First-principles data

* InGaZnO4 (amorphous, quench rate = 3 K/ps), Zn atom (neighbours O at 1.90, 1.90 and 2.02 Å; nearest metal Zn at 3.00 Å; 1.75 Å from the defect) at an O vacancy (charge +1; the missing O was bonded to 2 In, 1 Ga and 1 Zn; nearest metals Zn at 1.8 Å, In at 2.0 Å, Ga at 2.1 Å, In at 3.1 Å and Ga at 3.6 Å): LAK on r2SCAN geometries (remark: a learned potential made the glass; it may ionize in a larger cell; this form is never the stable one in HSE06) net s spin on the atom (in its PAW sphere) 0.018 electrons, net p spin on the atom (in its PAW sphere) 0.030 electrons, net d spin on the atom (in its PAW sphere) 0.023 electrons
* methylated a-SiO2 (SiOCH model) with 2.8 Si-CH3 and 1.4 OH per nm², reaction O-H* + MoCl5 → O-MoCl4* + HCl, 1.45 nm² cell, gas at 10 Pa: transition-state theory on optB88-vdW//r2SCAN+rVV10 (remark: r2SCAN+rVV10 missed its lab check on sticking probabilities; one patch of a glass that a learned potential made; the slab may have a lower form) Arrhenius activation energy of the reaction from the adsorbed state (250 °C) 0.46 eV, log10 of the rate constant of the reaction from the adsorbed state in s⁻¹ (250 °C) 7.9, log10 of the reverse rate constant in s⁻¹ (250 °C) 6.4, log10 of the reaction probability per collision (250 °C) -2.3